DFT results

| Compound | Symmetry | Theory | Result | measured |
|---|---|---|---|---|
| Sn3Ge3N8 | Pm | DFT (PBEsol) | a-axis length 8.268 Å; unit cell dimension b 3.241 Å; c 8.449 Å; β (conventional cell) 118.6 deg | - |
| rock-salt TiN | - | DFT (r2SCAN) | a-axis length 4.240 Å | a = 4.25 Å (B1) |
| SrZn2N2 | No. 10 | DFT (PBEsol) | a-axis length 4.037 Å; unit cell dimension b 3.372 Å; c 5.561 Å; theoretical density 5.642 g/cm³; ⟨d_NN⟩ 2.082 Å; β (conventional cell) 106.7 deg | - |
| GeBiSbTe4 | No. 160 | rev-vdW-DF2 | a-axis length 4.321 Å; c 41.36 Å; theoretical density 6.805 g/cm³; ⟨d_NN⟩ 3.022 Å; mean interlayer spacing ⟨d⟩ 13.79 Å | - |